Crystal & Symmetry & Method & Result \\
\hline
Y2Ni3Cu & P63/mmc, No. 194 & r2SCAN & minimum nickel–copper bond distance d_min 2.51 Å; minimum yttrium–nickel bond distance d_min 2.93 Å \\
SrGeRuO5 & C2/c & r2SCAN & theoretical density 5.52 g/cm3 \\
CsLiGa2H8 & R-3, No. 148 & r2SCAN & magnitude of CQ(Li) 0.0099 MHz; highest pure quadrupole resonance frequency of lithium 0.0049 MHz; Ga-site Vzz 1.25 ×10²¹ V/m²; (Vxx − Vyy)/Vzz at the Ga site 0.00; magnitude of CQ(Ga) 5.18 MHz; highest pure quadrupole resonance frequency of gallium 2.59 MHz \\
Na2NiSi4O10 & P-1 & r2SCAN+U & B0 59 GPa \\
FeIn(AsO4)2 & I-4m2, No. 119 & r2SCAN+U & net spin moment 0.00 μ_B/atom \\
LiLaGe & P-62m, No. 189 & r2SCAN & magnitude of CQ(La) 64.1 MHz; highest pure quadrupole resonance frequency of lanthanum 13.7 MHz \\
Ti3MoGa & C2/m & r2SCAN & Drude plasma energy ħΩ_p 1.81 eV; vF,rms 1.66 ×10⁵ m/s; ρ0λ product 26.8 ×10⁻¹⁶ Ω m²; minimum plasma frequency 1.52 eV; largest intraband plasma frequency 2.11 eV; ρλ product along the best axis 19.8 ×10⁻¹⁶ Ω m² \\
ScZrZn2Ga2 & P-3m1, No. 164 & r2SCAN & computed VBM–CBM gap 0.00 eV \\
TmMo2O7F & P2/c & r2SCAN & mh* along a 1.0 mₑ; mh* along c 4.1 mₑ \\
TiSeO3F2 & P21/c, No. 14 & r2SCAN+rVV10 & cell volume per atom 13.7 A^3/atom \\
KEuP3O9 & P-6c2, No. 188 & r2SCAN+U & mean atomic spin moment of europium including its induced spin density 6.99 μ_B \\
Cs3PoF8 & I-42m, No. 121 & r2SCAN & minimum polonium–fluorine bond distance d_min 2.15 Å; minimum cesium–fluorine bond distance d_min 2.94 Å \\
Hf3Ni5 & Cmcm, No. 63 & r2SCAN & D(EF) 0.63 per eV per atom \\
Mg3Pd4Bi & R-3m, No. 166 & r2SCAN & formation energy per atom -0.58 eV per atom \\
K2Ni3S4 & Fddd, No. 70 & r2SCAN & energy offset between the first and second valence bands 0.00 eV \\
C4H9FNO3P & P212121, No. 19 & r2SCAN & r2SCAN gap without SOC 6.28 eV \\
SrCa2Ag6 & P6/mmm, No. 191 & r2SCAN & number of electrons in occupied 4d states per Ag atom 9.9; EF-referenced center of mass of the occupied Ag 4d partial DOS -4.92 eV \\
YZr3F15 & C2/c, No. 15 & r2SCAN & Y-site Vzz -2.89 ×10²¹ V/m²; (Vxx − Vyy)/Vzz at the Y site 0.41 \\
NaIn2PuBr6 & R3 & r2SCAN+U & number of electrons in occupied 5s states per In atom 1.9; occupied In 5s band centre relative to the VBM -2.10 eV; number of electrons in occupied 5p states per In atom 0.7; number of electrons in occupied 6d states per Pu atom 1.9; number of electrons in occupied 5f states per Pu atom 5.3; occupied Pu 5f band centre relative to the VBM -0.65 eV \\
Ti2Ru3Sn & P4/mmm & r2SCAN & average QTAIM atomic volume of Ti 9.1 Å3; average QTAIM atomic volume of Ru 18.9 Å3; average QTAIM atomic volume of Sn 15.3 Å3 \\
YBO3 & Cmcm, No. 63 & HSE06 & computed VBM–CBM gap 6.01 eV \\
ordered MgIn1.75Al0.25 & P-3m1, No. 164 & r2SCAN & abs. cross section per particle volume (small sphere in water, 400–700 nm) 4.8 μm²/μm³; abs. cross section per particle volume (small sphere in water, 700–1350 nm) 1.6 μm²/μm³ \\
Na2MnSe2S & C2/m & r2SCAN shifted to the HSE06 gap & index of refraction at 589 nm along a principal axis tilted 7° from a 2.67; refractive index n for 589 nm light polarised almost normal to the a–b plane 2.99; refractive index nb at 589 nm 3.26 \\
MgZnSi2As4 & I-4, No. 82 & r2SCAN & average QTAIM atomic volume of Mg 6.9 Å3; average QTAIM atomic volume of Zn 16.2 Å3; average QTAIM atomic volume of Si 13.6 Å3; average QTAIM atomic volume of As 32.3 Å3 \\